Computed values

## Zn4IrTi5 (No. 123)
r2SCAN results
calculated band gap: 0.0 eV